{"formula": "GaAl3PAs3", "sg": "Cm", "case": "(010) surface, 4.0 Å film", "xc": "GGA-PBE", "E_surf [J m-2]": 0.56}
{"formula": "Sc2Ge2Te5", "sg": "#164", "case": "Te-site I (ITe) (next to 6 Ge), 1/20 substitution", "xc": "DFT-LDA", "remark": "doubtful: it includes the strain energy of another functional's geometry", "substitution energy [eV]": 0.48}
{"formula": "β-trigermanium tetranitride", "case": "(0001) face, 6.2 Å thick", "xc": "HSE06@PBE", "calculated band gap Eg [eV]": 2.40}
{"formula": "CuAu-ordered InAlAs2", "case": "neutral As monovacancy (VAs), 32 atoms/cell", "xc": "GGA-PBEsol", "calculated max. energy gap near EF [eV]": 0.810, "calculated energy separation between the highest filled and lowest empty states [eV]": 0.000}